DFT results

- dissociative electron ionisation of an isolated PtH molecule into Pt⁺, neutral H and 2 outgoing electrons: ωB97M-V//ωB97X-D3(BJ) (remark: not checked against measurements) thermochemical threshold at 0 K 12.09 eV
- gas-phase ion-pair formation e⁻ + NiF(dmamp) → Ni(dmamp)⁺ + F⁻ + e⁻, dmamp: 1-dimethylamino-2-methyl-2-propoxo: PBE0-D3(BJ)//ωB97X-D3(BJ) (remark: not checked against measurements) thermochemical threshold at 0 K 8.26 eV